Calculations on the Mg_{C}–O_{C} center in cubic diamond (C) (charge +1, spin 3/2, about Cs symmetry, nucleus: C with 4 C at 1.52 to 1.55 Å, 5.38 Å from the atom with the most spin, mean of 2 alike) with hybrid DFT (HSE06) (remark: the ground state is unsure) yield an isotropic ¹³C hyperfine coupling a of 9.39 MHz, an axial ¹³C hyperfine coupling b (A∥ = a + 2b) of 1.77 MHz, a net spin on the atom (in its Voronoi cell) of 0.038 electrons, a net s spin on the atom (in its PAW sphere) of 0.005 electrons and a net p spin on the atom (in its PAW sphere) of 0.025 electrons.

With hybrid DFT (HSE06), we obtain for the Ga_{Al}–Zn_{Al} center in corundum (Al2O3) (charge +1, spin 1, about C1 symmetry, nucleus: O with 2 Al at 1.85 to 1.94 Å, 1 Zn at 1.92 Å and 1 Ga at 2.08 Å, 2.86 Å from the atom with the most spin) (remark: HSE06, which gave the structure, may spread the hole too far) a principal ¹⁷O hyperfine value (smallest in size) of 4.57 MHz, a principal ¹⁷O hyperfine value (middle in size) of 6.30 MHz, a principal ¹⁷O hyperfine value (largest in size) of -44.2 MHz and a core-polarization part of the isotropic ¹⁷O hyperfine coupling of 14.4 MHz.

With DFT-LDA, we obtain for Gd,Si-codoped polar orthorhombic (Pca2_1) Hf0.5Zr0.5O2 with Gd on 12.5% and Si on 6.25% of the cation sites and compensating vacancies on 3.12% of the O sites (zero stress, one Hf13Zr13Gd4Si2O62 special quasirandom structure (SQS)) (remark: not checked against measurements; a more distorted form of the stress-free polar phase is lower) a mean optical permittivity of 5.07.

Calculations on a Si vacancy with added 3 H near the interface of SiO2 on the polar faces of 4H-SiC (depth 0.7 Å in the 4H-SiC, SiO2 on Si-face (0001), interface 1) with DFT (r2SCAN) (remark: one site in one model; one charge is only metastable; the passivant doesn't stay bonded at the defect; the defect moves or rebonds away from this site; includes a wider rearrangement of the stack; its rebonding leaves an atom further out short of a bond; its depth differs with its charge; the same calculation in HSE06 missed its lab check) yield a transition level above valence band of 4H-SiC (+4/+1) of -0.63 eV and a transition level above valence band of 4H-SiC (+3/+1) of -1.35 eV.

Calculations on N on O's site next to a vacancy of O in monoclinic HfO2 (P21/c) (on the O site with 4 Hf neighbours at a mean 2.20 Å and the O site with 3 Hf neighbours at a mean 2.08 Å, net spin 1 μB at charge +2 and 0 μB at charge +1, in a metastable form at charge +2) with HISS (remark: one charge is never the lowest (negative U); the host also self-traps holes; such barriers missed their lab check, and real ones can be far lower) yield a classical capture barrier from the configuration-coordinate curves (hole capture at charge +1) of 0.00 eV and a Marcus capture barrier (hole capture at charge +1) of 0.00 eV.

With r²SCAN+rVV10, we obtain for t-phase Hf0.5Zr0.5O2 (space group P42/nmc) with 12.5 cation% Ce (Hf14Zr14Ce4O64 SQS supercell, one configuration, matched to the polar phase's (111) plane at -2% biaxial strain, own lowest-energy orientation) (remark: this method missed its lab check; the tetragonal cell is distorted, and is tetragonal only on average) an energy relative to the polar Pca21 film of 9.6 meV per formula unit.

With rev-vdW-DF2, we obtain for the reaction MoHCp2* → MoCp2* + H* on Si-terminated hexagonal MoSi2(10-11) (remark: the surface itself rearranges) a Mo-H distance in the transition state (breaking bond) of 2.37 Å, a magnitude of the transition state's imaginary frequency (rigid slab) of 887 cm-1, a net Bader charge on the adsorbate in the transition state of -1.20 e and a zero-point correction to the forward barrier of -0.06 eV.

With B3LYP-D4/C-PCM, we obtain for the aqueous cleavage of the Si-Ge bond of Si(OH)3-Ge(SiH3)3 (a cluster model of SiGe) by water (3 further explicit waters, in pure water, associative path) (remark: this method missed its lab check; ωB97M-V's barriers for Ge and SiGe are far above those from measured etch rates) a Gibbs energy rise at 25 °C (between the two points that set ωB97M-V's barrier) of 76.1 kJ/mol.

Calculations on dissociation of adsorbed MoO2Br into MoOBr* and O* on Si-terminated Mo5Si3(110) with harmonic transition-state theory on r²SCAN+rVV10//rev-vdW-DF2 (remark: the same calculation in rev-vdW-DF2 missed its lab check on barriers; the barrier may be far too high, as the top wasn't joined to the reactant; no saddle, as the path falls straight to the products) yield a log10 of the forward rate constant in s⁻¹ (200 °C) of 7.9, a log10 of the forward rate constant in s⁻¹ (300 °C) of 8.8, a log10 of the forward rate constant in s⁻¹ (400 °C) of 9.5 and a log10 of the backward rate constant in s⁻¹ (300 °C, per site at unit coverages) of 5.0.

Calculations on an ordered monolayer of the phosphonic acid C6H6F9O3P (R-PO(OH)2 → RPO3H* + H*, R = 1H,1H,2H,2H-perfluorohexyl, H* on a surface anion) on bare GaN(10-10) (2.43 molecules per nm², 2 per cell) with optB88-vdW on rev-vdW-DF2 geometries (remark: this kind of calculation missed its lab check; such changes were mostly too negative; protons moved, so the layer isn't quite the equation's product) yield a change in work function on coating (the step in the vacuum level, with no band bending) of 1.16 eV.

Calculations on thermal ALD of Ru on Ru(10-11) from Ru(dmbd)(CO)3, then O2 (doses: 10 Pa for 2 s then 100 Pa for 10 s, with 5 s purges, dmbd: 2,3-dimethylbutadiene) with a mean-field microkinetic model on r²SCAN+rVV10//rev-vdW-DF2 (worse than guessing on published processes) (remark: this model missed its lab check; the precursor already loosens a ligand as it lands; the model has no sink for the precursor's carbon, so any that stays limits growth; saturation is unsure, as dense layers rebuild the surface; self-limited growth) yield a net Ru growth per cycle (300 °C) of 3.1 atoms/nm² and a net Ru growth per cycle (400 °C) of 3.9 atoms/nm².

Calculations on a regular arsenic-arsenic bond near the interface of Al2O3 with the arsenic-terminated (001) face of In0.5Ga0.5As (1.2 Å into the In0.5Ga0.5As from interface 2, the lower As-terminated (001) face of In0.5Ga0.5As against Al2O3, total charge 0, reaction: among the atoms of As-As + HF, a step that breaks As-H, As-As and Al-F and forms As-As, As-H, Al-O, Al-F, O-Al and Al-F) with r²SCAN+rVV10 (remark: one path at one site in one model; a more direct path may be much lower; not checked against measurements) yield a forward barrier of 1.18 eV and a reverse barrier of 2.14 eV.

Calculations on a neutral S atom on P's site in clean InP(110) (1.47 nm² cell) with r²SCAN+rVV10 yield a Bader charge of the S atom (in the top atomic layer) of -0.95 e, a Bader charge of the S atom (in the second atomic layer) of -1.00 e, a Bader charge of the S atom (in the third atomic layer) of -1.00 e, a Bader charge of the S atom (in the fourth atomic layer) of -1.00 e and a Bader charge of the S atom (in the sixth atomic layer) of -0.99 e.

Calculations on a C atom (in C2H6N; bonded to 3 H and N; one of 2 alike) of the adsorbed product of the step Ta(NMe2)5 → Ta(NMe2)4* + NMe2* on bare Ge(100) slab with p(2×2) dimer buckling (surface concentration Γ = 0.78 nm⁻²) with PBEsol ΔSCF on r²SCAN+rVV10 geometries (remark: not checked against measurements; the product may have lower forms) yield a core-level C 1s binding-energy shift (relative to C bonded to 3 H and N in gaseous Ta(NMe2)5) of -0.38 eV.

Calculations on an interstitial H atom close to the interface of amorphous HfO2 with single-layer WSe2 (ML WSe2, d = 0.3 Å from interface 2, coordinated by 1 O for q = +1 and by 1 Se for q = -1) with HSE06+D3(BJ) (remark: one site in one model; a metastable level; this method missed its lab check) yield a transition level above valence band of monolayer WSe2 (0/-1) of 1.23 eV, a transition level below conduction band of monolayer WSe2 (0/-1) of 0.51 eV, a transition level above valence band of amorphous HfO2 (0/-1) of 3.52 eV and a transition level below conduction band of amorphous HfO2 (0/-1) of 2.04 eV.

Calculations on an O atom (bonded to 2 In and 2 Zn at 1.97 to 2.28 Å) in amorphous In-Ga-Zn-O (In:Ga:Zn = 2:1:3) (quenched sample no. 6, free of defects) with DFT (r2SCAN) (remark: such values missed their lab check; a learned potential made the glass) yield a quadrupole coupling C_Q of ¹⁷O of 2.56 MHz and a field-gradient asymmetry η of 0.52.

With DFT (r2SCAN), we obtain for the (100) surface of Rh2Si (Pnma) (Co2Si-type structure, axes b < a < c, 16.4 Å slab, relaxed in the 1×1 cell, cut between atomic planes 0.72 Å apart, with Rh outermost on both sides, on one of the slab's two faces, for the Si atom 0.51 Å below the outermost atom) an outward displacement from the bulk site of -0.19 Å, a lateral displacement from the bulk site of 0.21 Å, a Bader charge of 0.89 e and a shortest Si-Rh distance of 2.319 Å.

Calculations on a C atom (in C4H10Al; bonded to 3 H and C; 4.0 Å above the adsorbate-free surface's top heavy atom) of reacted AlEt3 (split into C4H10Al (on O) and C2H5 (on Zn)) on hydroxylated wurtzite ZnO(0001) with a bridging OH density of 5.6 × 10¹⁴ cm⁻² (surface concentration Γ = 0.92 nm⁻²) with r²SCAN ΔSCF on r²SCAN+rVV10 geometries (remark: not checked against measurements; the slab has an unscreened polarization field; other products may be lower) yield a core-level C 1s binding-energy shift (relative to C bonded to 3 H and C in gaseous AlEt3) of -2.40 eV, an initial-state part of the C 1s shift (relative to C bonded to 3 H and C in gaseous AlEt3) of -1.48 eV and a final-state (screening) part of the C 1s shift (relative to C bonded to 3 H and C in gaseous AlEt3) of -0.92 eV.

Calculations on interstitially incorporated C close to where the Al2O3 film meets the 4H-SiC(0001) substrate (C-face 4H-SiC(000-1)/Al2O3 interface 2, 5.4 Å on the 4H-SiC side, 1 C + 2 Si coordination for charge +2, 4 Si coordination for charge -2) with hybrid DFT (HSE06) (remark: one site in one model) yield a net spin moment (charge state 0) of 2 μB, a length of the C atom's shortest bond, to C (charge state 0) of 1.363 Å, an intrinsic atomic orbital (IAO) charge of the C atom (charge state 0) of -0.61 e and a largest Hirshfeld spin of one atom, on C (charge state 0) of 0.54 μB.

Calculations on an O atom (bonded to 2 In and 2 Zn at 1.95 to 2.20 Å) in amorphous In-Ga-Zn-O (In:Ga:Zn = 4:1:1) (quenched sample no. 6, free of defects) with HSE06 on r²SCAN geometries (remark: such values missed their lab check; a learned potential made the glass; the sign means little, as η is near 1) yield a quadrupole coupling C_Q of ¹⁷O of -1.96 MHz.

With transition-state theory with Eckart tunneling on ωB97M-V//ωB97X-D3(BJ), we obtain for the gas-phase reaction WOCl3I + HI → WOCl2I2 + HCl (remark: this method missed its lab check on rates) a log10 of the reaction probability per collision (100 °C, high-pressure limit) of -12.5, a log10 of the reaction probability per collision (200 °C, high-pressure limit) of -10.8, a log10 of the reaction probability per collision (300 °C, high-pressure limit) of -9.7 and a log10 of the reaction probability per collision (400 °C, high-pressure limit) of -8.9.

With harmonic transition-state theory on RPBE//rev-vdW-DF2, we obtain for the Al(CH3)2Br* → Al(CH3)2* + Br* step on Al-terminated D0₂₃-ZrAl3(110) a log10 of the forward rate constant in s⁻¹ (200 °C) of 12.1, a log10 of the forward rate constant in s⁻¹ (300 °C) of 12.1, a log10 of the forward rate constant in s⁻¹ (400 °C) of 12.2, a log10 of the backward rate constant in s⁻¹ (300 °C, per site at unit coverages) of 10.6 and a log10 of the reaction probability per collision from the gas (300 °C) of -0.7.

With rev-vdW-DF2, we obtain for the band of the bend of OH bonded to Al and Si (one mode per cell) at the reacting site after the step O-SiMe3* + AlCl3 → O-AlCl2* + SiMe3Cl (earlier: SiMe3(NMe2) binds at O-H and loses NMe2 as HNMe2) on α-cristobalite SiO2(101) slab bearing 4.9 single silanols (≡Si-OH) per square nanometer of surface (computational cell 1.6 nm² in area) (remark: not checked against measurements; the product may have lower forms) an infrared intensity (per cell, field normal to the surface) of 71 km/mol.

Calculations on the reaction Si2H6* → SiH3SiH2* + H* on Si-terminated Mo3Si(110) precovered with 3.0 CO per nm² (slab area 1.35 × 10⁻¹⁴ cm² per cell) with optB88-vdW//rev-vdW-DF2 (remark: the same calculation in rev-vdW-DF2 missed its lab check on clean surfaces' barriers; an adsorbate has partly split; the saddle has no imaginary mode on a rigid slab) yield an activation barrier from the adsorbed reactant of 0.17 eV and a reverse activation barrier from the separately adsorbed products of 0.45 eV.

With ωB97M-V//ωB97X-D3(BJ), we obtain for the gas-phase oxygen transfer Ir(EtCp)(CO) + N2O → IrO(EtCp)(CO) + N2 (remark: this method missed its lab check on activation energies; strong spin-orbit coupling is left out; a far lower saddle may exist) an activation enthalpy at 298 K (from separated reactants, triplet path) of 40.5 kJ/mol.

With transition-state theory with Eckart tunneling on ωB97M-V//ωB97X-D3(BJ), we obtain for the gas-phase protolysis Cu(P(CH3)3)Cp + HCl → Cu(P(CH3)3)Cl + CpH (remark: this method missed its lab check on rates) a log10 of the reaction probability per collision (100 °C, high-pressure limit) of -5.5, a log10 of the reaction probability per collision (200 °C, high-pressure limit) of -5.3, a log10 of the reaction probability per collision (300 °C, high-pressure limit) of -5.2 and a log10 of the reaction probability per collision (400 °C, high-pressure limit) of -5.1.

Calculations on the 9 O atoms (those within 4 Å of the defect) at an O vacancy (charge 0; the missing O was bonded to 4 In; nearest metals In at 2.0 Å, In at 2.0 Å, In at 2.5 Å, In at 2.6 Å and In at 3.3 Å) in amorphous In-Zn-O with In:Zn = 2:1 with DFT (r2SCAN) (remark: not checked against measurements; a learned potential made the glass; it may ionize in a larger cell; includes a lasting rearrangement of the glass) yield a mean initial-state O 1s binding-energy shift (relative to the same atoms without the defect) of 0.38 eV.

With DFT (r2SCAN), we obtain for a Ga atom (neighbours O at 1.79, 1.84 and 1.84 Å; nearest metal Ga at 3.01 Å; 2.02 Å from the defect) with the most spin in its sphere at an O vacancy holding one H (charge 0; as H on metal; the missing O was bonded to 1 In, 1 Ga and 2 Zn; nearest metals Ga at 2.0 Å, In at 2.1 Å, Zn at 2.1 Å, Ga at 2.9 Å and Zn at 3.3 Å) in melt-quenched amorphous InGaZnO4 (quench rate 3 K/ps) (remark: a learned potential made the glass; this form is never the stable one in HSE06) a net s spin on the atom (in its PAW sphere) of 0.065 electrons, a net p spin on the atom (in its PAW sphere) of 0.089 electrons and a net d spin on the atom (in its PAW sphere) of 0.010 electrons.

Calculations on gaseous SnH3 (name: tin trihydride) with binary-encounter-Bethe (BEB) theory on G0W0 levels//ωB97X-D3(BJ) (remark: this method missed its lab check) yield a peak total electron-impact ionization cross section of 5.97 Å².

Calculations on the Ga_{Mg}–H_{i} center in MgO (charge -1, spin 1/2, about C3v symmetry, nucleus: O with 5 Mg at 1.94 to 2.24 Å and 1 H at 2.08 Å, 2.29 Å from the atom with the most spin, mean of 3 alike) with r²SCAN on HSE06 geometries (remark: this charge is never the stable one; in a test radical the isotropic part was over 25% off the all-electron value) yield an isotropic ¹⁷O hyperfine coupling a of -15.2 MHz and an axial ¹⁷O hyperfine coupling b (A∥ = a + 2b) of -5.08 MHz.

With ωB97M-V//r²SCAN+rVV10, we obtain for the reaction Al(CO)* + CO(g) → Al(CO)2* at a top Al atom (originally bonded to 5 F) on α-AlF3 (11-20) (periodic surface cell, 1.39 nm² in area) (remark: not checked against measurements; a state may be metastable) a reaction energy of the ligand's uptake of 0.18 eV.

With binary-encounter-Bethe (BEB) theory on Hartree-Fock orbitals with an ωB97M-V threshold, we obtain for gaseous Co(SiH3)(CO)3 (name: tricarbonyl(silyl)cobalt) (remark: not checked against measurements; its ionization threshold is unsure) an electron-impact ionization rate coefficient (Maxwellian electrons, kT = 2 eV) of 4.2e-16 m³/s.